Computed values

Q: What does RPBE on rescaled r²SCAN geometries give for a free-standing 0.39 nm thick (101) film of Ta2Si (space group I4/mcm) (6 atomic layers, both faces Ta-terminated and cut 0.34 Å above the next Si layer)?
A: The density of states at the Fermi level is 0.959 states/(eV atom).

Q: What does PBEsol give for the band of the free N-H stretch of hydrogen-bonded NH2 bonded to Si (the lower in wavenumber of 2 such; one mode per cell) at the reacting site before the step N-H* + N-Hf(NH2)3* → (N)2Hf(NH2)2* + NH3 (earlier: HfCl4 binds at N-H and loses Cl as HCl, then NH3 replaces the grafted group's Cl with NH2, releasing HCl (three times)) on β-Si3N4(0001) surface terminated with 6.0 NH2 and 6.0 NH per nm² (A_cell = 1.5 nm²)?
A: The mean length of the stretching bonds is 1.024 Å.

Task: estimate the HISS result for a vacancy on the O sublattice paired with a substitutional Y impurity at the Zr site in ZrHfO4 (space group Pc) (on the O sublattice with 1 Hf and 2 Zr neighbours, average bond length 2.11 Å, total magnetization 1 μB for q = +2 and 0 μB for q = +1) (remark: the host also self-traps holes; from an extrapolated curve; such barriers missed their lab check, and real ones can be far lower).
Answer: classical capture barrier from the configuration-coordinate curves (hole capture at charge +1) 0.05 eV and Marcus capture barrier (hole capture at charge +1) 0.05 eV

Task: estimate the result of a mean-field microkinetic model on optB88-vdW//rev-vdW-DF2 (worse than guessing on published processes) for thermal ALD of MoSi2 on Si-terminated hexagonal MoSi2(10-11) from MoO2Br2, then SiH4, then H2 (doses: 10 Pa for 2 s then 100 Pa for 10 s then 100 Pa for 10 s, with 5 s purges) (remark: this model missed its lab check; some by-products' volatility is assumed; saturation is unsure, as dense layers rebuild the surface; no growth of MoSi2, with solid SiO2 favoured; that may be false, as this functional puts deposition too far uphill).
Answer: net Mo growth per cycle (100 °C) 0.00 atoms/nm², net Si growth per cycle (100 °C) 0.028 atoms/nm², net Mo growth per cycle (200 °C) 0.0093 atoms/nm², net Si growth per cycle (200 °C) 0.019 atoms/nm², net Mo growth per cycle (300 °C) 0.00 atoms/nm² and net Si growth per cycle (300 °C) 0.00 atoms/nm²